At the scalar-relativistic PBE0 level, a two-atom system of uncharged Li and Ru in free space (lowest-energy state found, with respect to the isolated atoms) (remark: not checked against measurements) shows an interaction energy (0.35 Å apart) of 803.0 eV, an interaction energy (0.4 Å apart) of 565.8 eV, an interaction energy (0.45 Å apart) of 406.0 eV, an interaction energy (0.5 Å apart) of 297.1 eV, an interaction energy (0.6 Å apart) of 168.1 eV and an interaction energy (0.7 Å apart) of 100.3 eV.